Calculated properties

tantalum (110) surface, bare before adsorption, with 6.5 × 10¹⁴ Cl atoms/cm² adsorbed, removal of one surface atom as Ta(g), 0.92 nm² cell; RPBE//r2SCAN+rVV10 (remark: not checked against measurements; an upper bound); minimum removal energy over the sites sampled, any ligands coming from the surface: 8.28 eV
initially bare amorphous InGaZnO4, after adsorbing 7.7 HBr per nm², removal of one surface atom as ZnBr2(g), 1.16 nm² cell; rev-vdW-DF2//r2SCAN+rVV10 (remark: not checked against measurements; a rebuilt layer, which a real surface needn't reach; an upper bound; one patch of a glass that a learned potential made); minimum removal energy over the sites sampled, any ligands coming from the surface: 1.43 eV
initially clean ZrN(100) after adsorption of 9.5 Cl atoms per nm², removal of one surface atom as ZrCl(g), 0.84 nm² cell; rev-vdW-DF2//r2SCAN+rVV10 (remark: not checked against measurements; an upper bound); minimum removal energy over the sites sampled, any ligands coming from the surface: 8.15 eV
initially bare NiSi(010), in the setting Pnma, whose b is the shortest axis, after adsorbing 10.6 S per nm², removal of one surface atom as SiS(g), 1.13 nm² cell; RPBE//r2SCAN+rVV10 (remark: not checked against measurements; a rebuilt layer, which a real surface needn't reach; an upper bound; the starting surface has a lower form); minimum removal energy over the sites sampled, any ligands coming from the surface: 2.27 eV
OH-terminated amorphous Al2O3 (restructured, HF uptake of 3.6 molecules nm⁻²), removal of one surface atom as H2O(g), 1.11 nm² cell; RPBE//r2SCAN+rVV10 (remark: not checked against measurements; a rebuilt layer, which a real surface needn't reach; an upper bound; one patch of a glass that a learned potential made); minimum removal energy over the sites sampled, any ligands coming from the surface: 0.50 eV
4H-SiC(11-20), clean before adsorbing 14.9 F nm⁻², removal of one surface atom as CF4(g), 1.07 nm² cell; rev-vdW-DF2//r2SCAN+rVV10 (remark: not checked against measurements; a rebuilt layer, which a real surface needn't reach; an upper bound); minimum removal energy over the sites sampled, any ligands coming from the surface: 6.27 eV
initially adsorbate-free hexagonal La2O3(0001) bearing 5.8 adsorbed HBr per nm², removal of one surface atom as H2O(g), 1.20 nm² cell; rev-vdW-DF2//r2SCAN+rVV10 (remark: not checked against measurements; a rebuilt layer, which a real surface needn't reach; an upper bound); minimum removal energy over the sites sampled, any ligands coming from the surface: 0.93 eV
F/Ge(100), coverage 3.1 F nm⁻², adsorbed on the clean p(2×2) buckled-dimer reconstruction, removal of one surface atom as GeF(g), 1.28 nm² cell; RPBE//r2SCAN+rVV10 (remark: not checked against measurements; an upper bound); minimum removal energy over the sites sampled, any ligands coming from the surface: 3.30 eV
rearranged bare C54-TiSi2(001) carrying 15.3 adsorbed S per nm², removal of one surface atom as Ti(g), 1.57 nm² cell; r2SCAN+rVV10 (remark: not checked against measurements; a rebuilt layer, which a real surface needn't reach; an upper bound); minimum removal energy over the sites sampled, any ligands coming from the surface: 7.35 eV
initially bare anatase TiO2(001) surface at an adsorbed HF coverage of 10.9 nm⁻², removal of one surface atom as H2O(g), 1.28 nm² cell; rev-vdW-DF2//r2SCAN+rVV10 (remark: not checked against measurements; a rebuilt layer, which a real surface needn't reach; an upper bound; the starting surface has a lower form); minimum removal energy over the sites sampled, any ligands coming from the surface: 0.59 eV
GaN(0001) with 0.75 ML F (relative to top-layer Ga) and 3.8 HF nm⁻² adsorbed, removal of one surface atom as NH3(g), 1.05 nm² cell; r2SCAN+rVV10 (remark: not checked against measurements; a rebuilt layer, which a real surface needn't reach; an upper bound; the polar slab has an unscreened field); minimum removal energy over the sites sampled, any ligands coming from the surface: 2.17 eV
F-covered Si(111) at 7.8 F atoms/nm², starting from the clean (2×2) reconstruction with adatoms and rest atoms, removal of one surface atom as SiF4(g), 1.53 nm² cell; RPBE//r2SCAN+rVV10 (remark: not checked against measurements; a rebuilt layer, which a real surface needn't reach; an upper bound); minimum removal energy over the sites sampled, any ligands coming from the surface: 1.30 eV
initially clean GaAs(110) after adsorption of 3.0 F atoms per nm², removal of one surface atom as GaF3(g), 1.35 nm² cell; HSE06//r2SCAN+rVV10 (remark: not checked against measurements; a rebuilt layer, which a real surface needn't reach; an upper bound); minimum removal energy over the sites sampled, any ligands coming from the surface: 4.47 eV
α-cristobalite SiO2(101) in reconstructed form, with surface NH2, after adsorption of 1.2 HCl per nm², removal of one surface atom as H2O(g), 1.63 nm² cell; HSE06//r2SCAN+rVV10 (remark: not checked against measurements; an upper bound; the surface is metastable, as it has a lower form); minimum removal energy over the sites sampled, any ligands coming from the surface: 3.98 eV
initially bare Au(100), after adsorbing 5.9 H per nm², removal of one surface atom as Au(g), 1.34 nm² cell; r2SCAN+rVV10 (remark: not checked against measurements; an upper bound); minimum removal energy over the sites sampled, any ligands coming from the surface: 4.44 eV
asymmetric-dimer Si0.5Ge0.5(100)-p(2×2) dosed from the pristine state to 4.9 adsorbed Cl per nm², removal of one surface atom as SiCl(g), 1.23 nm² cell; RPBE//r2SCAN+rVV10 (remark: not checked against measurements; an upper bound; one random arrangement of the alloy); minimum removal energy over the sites sampled, any ligands coming from the surface: 3.69 eV
diamond(100)-(2×1) surface with H on both atoms of every dimer, one each, following adsorption of 2.0 HF per nm², removal of one surface atom as CF2(g), 1.01 nm² cell; r2SCAN+rVV10 (remark: not checked against measurements; a rebuilt layer, which a real surface needn't reach; an upper bound); minimum removal energy over the sites sampled, any ligands coming from the surface: 5.72 eV
a-Si3N4 with F and NH (rearranged) plus 0.9 adsorbed HF per nm², removal of one surface atom as NH3(g), 1.16 nm² cell; RPBE//r2SCAN+rVV10 (remark: not checked against measurements; a rebuilt layer, which a real surface needn't reach; an upper bound; one patch of a glass that a learned potential made); minimum removal energy over the sites sampled, any ligands coming from the surface: 4.08 eV
silver (111) surface, bare before adsorption, with 1.2 × 10¹⁴ H atoms/cm² adsorbed, removal of one surface atom as Ag(g), 0.86 nm² cell; RPBE//r2SCAN+rVV10 (remark: not checked against measurements; an upper bound); minimum removal energy over the sites sampled, any ligands coming from the surface: 2.29 eV
initially clean TiN(100) after adsorption of 2.8 I atoms per nm², removal of one surface atom as TiI(g), 0.71 nm² cell; RPBE//r2SCAN+rVV10 (remark: not checked against measurements; an upper bound); minimum removal energy over the sites sampled, any ligands coming from the surface: 6.75 eV
initially bare rutile GeO2(110), after adsorbing 8.4 HCl per nm², removal of one surface atom as GeCl4(g), 1.07 nm² cell; HSE06//r2SCAN+rVV10 (remark: not checked against measurements; an upper bound; sensitive to the slab's thickness); minimum removal energy over the sites sampled, any ligands coming from the surface: -0.21 eV
initially bare VN(100), after replacing 3.0 N per nm² by 3 Cl each, removal of one surface atom as VCl4(g), 0.67 nm² cell; RPBE//r2SCAN+rVV10 (remark: not checked against measurements; a rebuilt layer, which a real surface needn't reach; an upper bound; its electronic state is in doubt); minimum removal energy over the sites sampled, any ligands coming from the surface: 0.16 eV
initially bare Ir(100), after adsorbing 10.2 O per nm², removal of one surface atom as IrO3(g), 1.18 nm² cell; RPBE//r2SCAN+rVV10 (remark: not checked against measurements; a rebuilt layer, which a real surface needn't reach; an upper bound); minimum removal energy over the sites sampled, any ligands coming from the surface: 2.20 eV
(2×1) O/W(110) surface (1/2 ML O in 3-fold hollows) with an additional 7.1 adsorbed Cl per nm², removal of one surface atom as W(g), 1.13 nm² cell; rev-vdW-DF2//r2SCAN+rVV10 (remark: not checked against measurements; a rebuilt layer, which a real surface needn't reach; an upper bound); minimum removal energy over the sites sampled, any ligands coming from the surface: 9.58 eV